According to r2SCAN meta-GGA, the Σ7 (321) symmetric tilt boundary about [1̄11] in CsCl-type RuAl with titanium in place of ruthenium (boundary loaded with 1.0 solute atoms per nm²) has a minimum Ti-Ru distance of 2.42 angstrom, a minimum Ti-Al distance of 2.67 angstrom, a QTAIM (Bader) atomic charge of the Ti solute of 1.27 e and an expansion normal to the boundary relative to the clean boundary of 0.01 angstrom.